| crystal | symmetry | system | functional | remark | CQ(⁷⁵As) [MHz] | spin-up minus spin-down electron count in the atom's Voronoi cell [electrons] |
|---|---|---|---|---|---|---|
| zinc-blende GaAs | F-43m | Ga on As's site next to Si on As's site, charge +1, spin 1, about Cs symmetry, nucleus: As with 4 Ga at 2.43 to 2.47 Å, 4.11 Å from the atom with the most spin, mean of 2 alike | DD-PBE0 on HSE06 geometries | the ground state is unsure | 17.8 | 0.050 |